First-principles data

crystal & space group & case & method & result \\
\hline
V$_6$Mo$_3$ZnW$_2$ & Immm, orthorhombic & - & HSE06 hybrid DFT & lowest ω$_{opt}$(Γ) (< 0 if imaginary) 114.6 1/cm \\
W6MoSn & Pm-3 & on the lattice of Nb6MoSn & DFT (PBEsol) & theoretical band gap E$_g$ 0.0 eV \\
PdAuZn & Cm, monoclinic & (001) biaxial strain, ε = -2.25% & PET-OMat-S (machine-learned potential) & lowest ω$_{opt}$(Γ) (< 0 if imaginary) 72.07 1/cm \\
AgLi$_4$NBr$_2$ & R$\bar{3}$m, rhombohedral & - & r2SCAN meta-GGA & volume per atom 16 Å³/atom \\
ZrPtSe$_3$Te & P3m1, trigonal & - & r2SCAN+rVV10 & lattice parameter along the a axis 3.821 angstrom; cell length c 11.82 angstrom; theoretical density 7.232 g/cm3; average nearest-neighbor distance 2.642 angstrom \\
Ta$_3$ZrW$_2$ & P4/mmm, tetragonal & uniaxial strain ∥ [001]: +3% & vdW-DF3-opt1 & DOS near E$_F$ (about ±0.2 eV) 0.967 states/eV per atom; E$_{strain}$ 9.525 meV atom⁻¹; uniaxial stress (+ tensile, − compressive) 5.719 GPa \\
CaAuCuGe$_2$ & I$\bar{4}$m2, tetragonal & - & r2SCAN meta-GGA & lowest ω$_{opt}$(Γ) (< 0 if imaginary) 28.59 1/cm \\
ordered CdSe$_{0.75}$Te$_{0.25}$ & Pmmm, orthorhombic & - & optB88-vdW & DOS near E$_F$ (about ±0.2 eV) 0.310 states/eV per atom \\
antiperovskite Mg$_3$NBi & - & - & DFT-LDA & directionally averaged hole effective mass (harmonic mean) 0.130 m0 \\
ScRuCoIn & F$\bar{4}$3m, cubic & - & HSE06 hybrid DFT & B$_0$ 157 GPa \\
V$_2$CuGa & P4/mmm, tetragonal & - & DFT-LDA & DOS near E$_F$ (about ±0.2 eV) 0.887 states/eV per atom; ⟨v$_F$⟩ 3.158 10⁵ m/s \\
ordered ScSe$_{0.5}$S$_{0.5}$ & R3m, rhombohedral & - & r2SCAN meta-GGA & DOS near E$_F$ (about ±0.4 eV) 0.325 states/eV per atom \\
SiGe9 & R3m & - & r2SCAN meta-GGA & theoretical band gap E$_g$ 0.5 eV \\
ZrMoSi4C6 & Pmm2 & - & HSE06 hybrid DFT & ΔE$_f$ 0.0 eV per atom \\
TiIrBi & F$\bar{4}$3m, cubic & - & WC & directionally averaged hole effective mass (harmonic mean) 0.361 m0; VRH shear modulus G 47.81 GPa; E$_{Hill}$ 129.7 GPa; elastic tensor component C$_{11}$ 217.9 GPa; elastic tensor component C$_{12}$ 117.3 GPa \\
TaV$_3$Mo$_4$ & Pmmm, orthorhombic & - & r2SCAN meta-GGA & electron-phonon coupling strength λ 0.337; electronic MFP λ$_e$ (T = 300 K) 10.63 nm \\
W2Ti2S7Se & P3m1 & +3% biaxial strain in the (0001) plane & OFR2 & DOS near E$_F$ (about ±0.4 eV) 0.310 states/eV per atom \\
H$_{6}$LuOs & R$\bar{3}$m & - & r2SCAN meta-GGA & ΔE$_f$ -0.2 eV per atom \\
Sc3TiN4 & Cmmm & - & revTPSS & volume per atom 11 Å³/atom \\
AgZrRuRh & F-43m & - & HSEsol & volume per atom 16 Å³/atom \\
Cs2AgAs & Cmcm & +4.5% biaxial strain in the (001) plane, other dimensions held & HSE06 hybrid DFT & theoretical band gap E$_g$ 1.5 eV \\
ordered MgS$_{0.5}$Se$_{0.5}$ & R$\bar{3}$m, rhombohedral & pressurized to 10 GPa & DFT (PBEsol) & lowest ω$_{opt}$(Γ) (< 0 if imaginary) 174.9 1/cm; lattice thermal conductivity at 300 K, averaged over x, y and z 13.73 W m-1 K-1; lattice contribution to the thermal conductivity normal to the c axis at 300 K 13.32 W m-1 K-1; lattice thermal conductivity in the c direction at 300 K 14.55 W m-1 K-1; directionally averaged lattice thermal conductivity at 300 K without isotope scattering 14.53 W m-1 K-1 \\
MgTl$_2$Cl$_4$ & C2/m, monoclinic & - & r2SCAN+SOC & volume per atom 27 Å³/atom \\
LiCd$_2$GaS$_4$ & I$\bar{4}$2m, tetragonal & - & DFT-LDA & Debye temperature from elastic constants 261.4 K \\